First-principles data

When a (110) slab of Pd<sub>5</sub>Se<sub>4</sub> (P4<sub>2</sub>/m, No. 84) is calculated with BEEF-vdW, on RPBE's structures, the adsorption energy of C by BEEF-vdW is 3.00 eV, the adsorption energy of CH3 by BEEF-vdW is 0.68 eV and the adsorption energy of C less that of CH3 by BEEF-vdW is 2.32 eV.